First-principles data

compound & symmetry & theory & result \\
\hline
Ca6Sc2N2Bi3Sb & C2 & r²SCAN & density 5.257 g/cm³; mean distance to the nearest neighbour 2.634 Å; lattice constant a 6.578 Å; lattice constant b 16.18 Å; lattice constant c 6.579 Å; β of the conventional cell 92.72 ° \\
V3CuAg & Fmm2 & r²SCAN & density 7.867 g/cm³; mean distance to the nearest neighbour 2.568 Å; mean distance from Cu to its 14 nearest neighbours 2.793 Å; mean distance from Ag to its 14 nearest neighbours 2.844 Å \\
ReKClF₅ & I4mm & r²SCAN & density 2.967 g/cm³; mean distance to the nearest neighbour 2.029 Å; lattice constant a 6.298 Å; lattice constant c 10.04 Å; mean distance from F to its nearest neighbour 1.901 Å; mean distance from Cl to its nearest neighbour 2.301 Å \\
Zn₂HgMgTe₃Se & P1 & HSE & density 5.659 g/cm³; mean distance to the nearest neighbour 2.598 Å; lattice constant a 6.235 Å; lattice constant b 6.240 Å; lattice constant c 7.564 Å; mean distance from Te to its 4 nearest neighbours 2.734 Å \\